Computed values

hybrid DFT (HSE06) predicts that Ca on Hf's site next to interstitial Cu in monoclinic HfO2 (P21/c) (charge 0, spin 1/2, about C1 symmetry, nucleus: Hf with 7 O at 2.05 to 2.22 Å and 1 Cu at 2.58 Å, 2.58 Å from the atom with the most spin) (remark: hardly checked against measurements for such a metal; the isotropic part lacks core polarization) has an isotropic component of the ¹⁷⁷Hf hyperfine tensor of -5.14 MHz and a ¹⁷⁷Hf anisotropic hyperfine parameter b (A∥ = a + 2b) of -0.29 MHz.
DD-PBE0 on HSE06 geometries gives the Al<sub>Zr</sub>–Ta<sub>Hf</sub> complex in ordered Hf<sub>0.5</sub>Zr<sub>0.5</sub>O<sub>2</sub> (Pc) (polar orthorhombic phase, Hf and Zr in alternate (001) planes, charge -1, spin 1/2, about C1 symmetry, nucleus: Hf with 7 O at 2.04 to 2.25 Å, 3.49 Å from the atom with the most spin) (remark: hardly checked against measurements for such a metal; the isotropic part lacks core polarization) an isotropic component of the ¹⁷⁷Hf hyperfine tensor of 18.1 MHz and a ¹⁷⁷Hf anisotropic hyperfine parameter b (A∥ = a + 2b) of 0.46 MHz.
r2SCAN on HSE06 geometries gives Hf on La's site next to Hf on La's site in hexagonal La2O3 (P-3m1) (charge +1, spin 1/2, about C1 symmetry, nucleus: Hf with 5 O at 2.02 to 2.12 Å, part of the defect and with the most spin) (remark: this charge is never the stable one; the isotropic part lacks core polarization) an isotropic component of the ¹⁷⁷Hf hyperfine tensor of 8.51 MHz and a ¹⁷⁷Hf anisotropic hyperfine parameter b (A∥ = a + 2b) of 4.92 MHz.
DD-PBE0 on HSE06 geometries gives the Y<sub>Hf</sub>–H<sub>i</sub> complex in zircon-type HfO<sub>4</sub>Si (charge +1, spin 1/2, about C1 symmetry, nucleus: Hf with 8 O at 2.05 to 2.30 Å, 2.18 Å from the atom with the most spin) (remark: the isotropic part lacks core polarization) an isotropic component of the ¹⁷⁷Hf hyperfine tensor of -17.7 MHz and a ¹⁷⁷Hf anisotropic hyperfine parameter b (A∥ = a + 2b) of -0.73 MHz.